Calculated properties

When the transition state of the gas-phase protolysis SiBr3Cl + HCl → SiBr2Cl2 + HBr (singlet path) is calculated with ωB97X-D3(BJ), the H-Br distance (forming bond) is 1.86 Å and the H-Br Mayer bond order (forming bond) is 0.30.

We ran ωB97X-D3(BJ) on the gas-phase protonolysis TS for SiBr2F2 + HF → SiBrF3 + HBr (reaction path with 2S+1 = 1) and found that its H-Br distance (forming bond) is 1.80 Å and its H-Br Mayer bond order (forming bond) is 0.37.